[r²SCAN + a Boltzmann size-effect model] L21 LuCu2In, J ∥ [10-1] on (111), single crystal, Fuchs-Sondheimer-type diffuse surfaces with p = 0 (remark: not checked against measurements; its bulk resistivity comes from a calculation that missed its lab check): thin-film resistivity at 295 K and 5 nm thickness = 32.0 μΩ-cm, thin-film resistivity at 295 K and 10 nm thickness = 22.8 μΩ-cm, thin-film resistivity at 295 K and 20 nm thickness = 18.1 μΩ-cm